C4H7K3O12P2 (P-1, No. 2) by r2SCAN+rVV10 → effective mass mn* for electrons 2° away from the c axis 3.7 m₀, effective mass of electrons at an angle of 6° to the crystallographic a axis 5.9 m₀
Na2GdYO4 (I-4m2, No. 119) by r2SCAN → electron mass m* in the basal (ab) plane 0.51 m₀, electron effective mass along [001] 0.39 m₀